Calculated properties

GdSb$_2$ (space group #64) / r2SCAN+rVV10 / theoretical density: 7.95 g/cm3 / ΔE vs. competing phases: 14 meV/atom / cohesive energy: 4.18 eV per atom / DOS at the Fermi level: 0.25 per eV per atom
ZrIrAs (space group #62) / DFT-r2SCAN / theoretical density: 11.93 g/cm3 / ΔE vs. competing phases: 77 meV/atom / cohesive energy: 6.21 eV per atom / DOS at the Fermi level: 0.13 per eV per atom
Hf3As4 (space group I-43d) / r2SCAN+rVV10 / theoretical density: 10.51 g/cm3 / ΔE vs. competing phases: 116 meV/atom / cohesive energy: 5.55 eV per atom / DOS at the Fermi level: 0.10 per eV per atom
hexagonal chromium disilicide / DFT (LDA) / theoretical density: 5.28 g/cm3 / ΔE vs. competing phases: 13 meV/atom [experiment: density 4.94 g/cm³]
BiGaSe$_3$ (space group #40) / r2SCAN+rVV10 / theoretical density: 5.90 g/cm3 / ΔE vs. competing phases: 35 meV/atom / cohesive energy: 3.25 eV per atom
rhombohedral bismuth telluride / r2SCAN+D4 / theoretical density: 7.51 g/cm3 / ΔE vs. competing phases: -64 meV/atom [experiment: density 7.73 g/cm³ (298 K)]
U4Os7Si6 (space group Im-3m), no spin / DFT-r2SCAN / theoretical density: 14.93 g/cm3 / cohesive energy: 6.84 eV per atom / DOS at the Fermi level: 0.929 per eV per atom
ZnBe$_3$Te$_4$ (space group #160) / r2SCAN+rVV10 / theoretical density: 5.25 g/cm3 / ΔE vs. competing phases: 22 meV/atom / cohesive energy: 3.38 eV per atom